First-principles data

RbF(100)/SrBi₂Ta₂O₉(100) heterostructure
functional: r2SCAN+rVV10 with HSE06 band edges
valence band lineup (RbF measured from SrBi₂Ta₂O₉): -1.56 eV
conduction band lineup (RbF measured from SrBi₂Ta₂O₉): 2.44 eV